Task: estimate the r2SCAN result for the (1 1 1) facet of CrB-type nickel monoboride (slab: large).
Answer: DFT-r2SCAN adsorption energy of atomic hydrogen -0.40 eV, DFT-r2SCAN adsorption energy of atomic sulfur -1.36 eV and r²SCAN adsorption energy difference ΔE_H* − ΔE_S* 0.96 eV

Q: What does r2SCAN give for the (0001) surface of Pa2Ta4Al7 [R-3m] (slab: large)?
A: The DFT-r2SCAN adsorption energy of atomic hydrogen is -0.47 eV.

Task: estimate the r2SCAN result for the (001) surface of NiAu31Tl15GeAs4P28 [Pm] (slab: large).
Answer: DFT-r2SCAN adsorption energy of atomic hydrogen -0.01 eV

Task: estimate the r2SCAN result for the (010) surface of CuAu6Al2 [Fmmm].
Answer: DFT-r2SCAN adsorption energy of atomic hydrogen 0.27 eV, E_ads of CO (r2SCAN) -0.46 eV and atomic hydrogen adsorption energy minus CO adsorption energy from the r²SCAN meta-GGA 0.73 eV

Task: estimate the r2SCAN result for the (1 0 1) facet of tetragonal CoFe3 [P42/mmc, tetragonal].
Answer: DFT-r2SCAN adsorption energy of atomic hydrogen -0.74 eV, DFT-r2SCAN adsorption energy of atomic nitrogen -1.25 eV and r²SCAN adsorption energy difference ΔE_H* − ΔE_N* 0.51 eV

Task: estimate the r2SCAN result for the (0 0 1) facet of tetragonal In32GeBi30Te [P4mm, tetragonal] (slab: large).
Answer: DFT-r2SCAN adsorption energy of atomic hydrogen -0.32 eV, DFT-r2SCAN adsorption energy of atomic chlorine -0.94 eV and r²SCAN adsorption energy difference ΔE_H* − ΔE_Cl* 0.62 eV

Task: estimate the r2SCAN result for Ni3Ga2Al [P-3m1] (slab: large).
Answer: DFT-r2SCAN adsorption energy of atomic hydrogen -0.42 eV

Q: What does r2SCAN give for the (0 0 1) facet of orthorhombic CuBiS [Pnma, orthorhombic] (slab: large) (remark: relaxed again to an a axis 8% longer than its try's)?
A: The DFT-r2SCAN adsorption energy of atomic hydrogen is -0.11 eV, the DFT-r2SCAN adsorption energy of atomic chlorine is -0.98 eV and the r²SCAN adsorption energy difference ΔE_H* − ΔE_Cl* is 0.87 eV.

Task: estimate the r2SCAN result for the (1 1 2) facet of tetragonal AlInAu2Th [P4/nmm, tetragonal].
Answer: DFT-r2SCAN adsorption energy of atomic hydrogen -0.52 eV, E_ads of NH2 (r2SCAN) -1.60 eV and atomic hydrogen adsorption energy minus NH2 adsorption energy from the r²SCAN meta-GGA 1.09 eV

Q: What does r2SCAN give for the (1 0 0) facet of orthorhombic Nb2Ta5Te [Pmmm, orthorhombic]?
A: The DFT-r2SCAN adsorption energy of atomic hydrogen is -1.08 eV, the DFT-r2SCAN adsorption energy of atomic chlorine is -2.56 eV and the r²SCAN adsorption energy difference ΔE_H* − ΔE_Cl* is 1.48 eV.

Q: What does r2SCAN give for the (001) surface of ScSi [I41/amd] (slab: large)?
A: The DFT-r2SCAN adsorption energy of atomic hydrogen is -0.30 eV, the DFT-r2SCAN adsorption energy of atomic nitrogen is -1.27 eV and the r²SCAN adsorption energy difference ΔE_H* − ΔE_N* is 0.96 eV.

Q: What does r2SCAN give for the (1 1 3) facet of orthorhombic AlTi2Si3 [Amm2, orthorhombic]?
A: The DFT-r2SCAN adsorption energy of atomic hydrogen is -0.45 eV, the DFT-r2SCAN adsorption energy of atomic nitrogen is -1.61 eV and the r²SCAN adsorption energy difference ΔE_H* − ΔE_N* is 1.16 eV.

Q: What does r2SCAN give for the (1 0 3) facet of tetragonal PdMgLaGe2 [I-4m2, tetragonal]?
A: The DFT-r2SCAN adsorption energy of atomic hydrogen is -0.13 eV, the E_ads of CO (r2SCAN) is -0.89 eV and the atomic hydrogen adsorption energy minus CO adsorption energy from the r²SCAN meta-GGA is 0.77 eV.

Task: estimate the r2SCAN result for the (0 1 0) facet of orthorhombic BiMn3 [Cmcm, orthorhombic] (slab: large).
Answer: DFT-r2SCAN adsorption energy of atomic hydrogen 0.23 eV, DFT-r2SCAN adsorption energy of atomic sulfur -0.11 eV and r²SCAN adsorption energy difference ΔE_H* − ΔE_S* 0.34 eV

Q: What does r2SCAN give for the (1 1 0) facet of cubic Ni7YO12 [Im-3, cubic]?
A: The DFT-r2SCAN adsorption energy of atomic hydrogen is -1.88 eV, the DFT-r2SCAN adsorption energy of atomic sulfur is -0.42 eV and the r²SCAN adsorption energy difference ΔE_H* − ΔE_S* is -1.46 eV.

Q: What does r2SCAN give for the (0 1 1) facet of orthorhombic CoAs (cobalt monoarsenide) [Pnma, orthorhombic] (slab: large)?
A: The DFT-r2SCAN adsorption energy of atomic hydrogen is -0.18 eV, the DFT-r2SCAN adsorption energy of atomic sulfur is -0.47 eV and the r²SCAN adsorption energy difference ΔE_H* − ΔE_S* is 0.29 eV.